[GGA-PBEsol] B2 NiMn in Pm-3m, at 10 GPa: unit-cell edge length a = 2.821 angstrom, mass density = 8.408 g/cm^3, average nearest-neighbor distance = 2.443 angstrom; vs lab value: NiMn (β, cubic, Pm-3m) at ambient pressure: a = 2.97 Å (powder, precipitate isolated from aged Fe-Ni-Mn martensite, X-ray diffraction)
[GGA-PBEsol] PdFeTe2Se2 in P2/m: formation energy = -0.27 eV atom⁻¹